First-principles data

Rb2CuAuCl2Br4 [I4/mmm], at 0.5 GPa by DFT-HSE06 (remark: doubtful: two programs disagree under PBEsol) -> calculated band-gap energy 1.11 eV
VMo3 [Fm-3m], at 5 GPa by DFT-HSE06 -> calculated band-gap energy 0.00 eV